ωB97X-D3(BJ) run on the transition state of the gas-phase protolysis RuCl2(CO)3 + HI → RuClI(CO)3 + HCl, singlet path finished: breaking Ru–Cl bond length = 2.41 angstrom, Mayer bond order of the breaking Ru–Cl bond = 0.74, breaking H–I bond length = 1.68 angstrom, Mayer bond order of the breaking H–I bond = 0.78, forming Ru–I bond length = 2.72 angstrom, Mayer bond order of the incipient Ru···I bond = 0.60
rev-vdW-DF2 run on adsorbate-free W(110) surface, ordered monolayer of the thiol C6HF5S (R-SH → RS* + ½ H2, R = pentafluorophenyl), 3.54 molecules per nm², 2 per cell (remark: not checked against measurements) finished: φ (uncoated substrate) = 5.08 eV
PBEsol on r2SCAN+rVV10 geometries run on 6-cation-layer free-standing (10-10) slab of hexagonal wurtzite AlN (P63mc), 3×2 cell, bare, doped with 1 Y for Al per 92 Å² cell, dopants in the middle layers (remark: not checked against measurements) finished: solution energy (taking up rock-salt YN and giving off wurtzite AlN) = 1.982 eV per Y, absolute change on doping in the vacuum-level difference between the two faces = 0.07 eV
binary-encounter-Bethe (BEB) theory on Hartree-Fock orbitals with an ωB97M-V threshold run on gaseous PClBr2, name: dibromochlorophosphine (remark: this method missed its lab check) finished: total electron ionization (EI) cross-section maximum = 13.7 Å²
HSE06 ΔSCF on r2SCAN+rVV10 geometries run on bare monoclinic ZrO2(-111), O atom (bonded to C; one of 3 alike) of intact adsorbed dicobalt hexacarbonyl tert-butylacetylene, coverage 0.75 per nm² (remark: not checked against measurements; at best metastable, as a reacted form is lower; less sure, as electrons probably drifted into a level that the hole pulls down) finished: core-level O 1s binding-energy shift (relative to O bonded to C in gaseous CCTBA) = -1.34 eV
LAK on r2SCAN geometries run on non-crystalline In-Ga oxide of metal composition In:Ga = 1:2, Ga atom (bonded to 5 O; 3.26 Å from the defect) at interstitial H (charge -1; as a hydroxyl; nearest metals Ga at 2.5 Å, Ga at 2.6 Å, In at 2.9 Å, In at 3.1 Å and Ga at 3.3 Å) (remark: such values missed their lab check; a learned potential made the glass; it may ionize in a larger cell; metals trap two of the electrons, and in HSE06 such forms are almost never as stable as charge +1) finished: ⁷¹Ga quadrupolar coupling constant C_Q = -14.8 MHz
RPBE run on Si substituting for W at the (211) twin boundary in C11b WSi2, one antisite atom per 0.85 nm² (remark: not checked against measurements) finished: minimum segregation energy over all sites, relative to a substitutional site in bulk WSi2 (negative if bound) = -2.13 eV
DFT-HSE06 run on V_O defect in the interface region of HfO2 on Si(001), 1.1 Å into the amorphous HfO2 from interface 1, the upper (001) face of Si against HfO2, total charge 0, reaction: the O vacancy + H2 → 2 H on its cations (remark: one path at one site in one model; the bonds that change differ from those named; an end point may not be fully relaxed; more than one step, with one saddle converged; the reactants have a lower arrangement; not checked against measurements) finished: Ea (forward) = 0.61 eV